DFT results

Crystal, Space group, System, Functional, Remark, Result
monoclinic lead tin magnesium sulfide Pb3Sn2MgS6, No. 12, -, r²SCAN, -, transverse speed of sound in a polycrystal 1.821 km/s; elastic Debye temperature 207.9 K
CsCd4Bi3, P4/mmm, -, TPSS, -, density of states within about 0.2 eV of the Fermi level 0.164 states/eV per atom
AgZnNbO4, I-4, +1.5% biaxial strain in the (001) plane, PET-OMat-S+D3(BJ) (machine-learned potential), -, volume 16.8 Å³/atom
monoclinic ordered MgTe0.5Se2.5, No. 15, -, MACE-MPA-0 (machine-learned potential), without LO-TO splitting, highest zone-center phonon 246 cm-1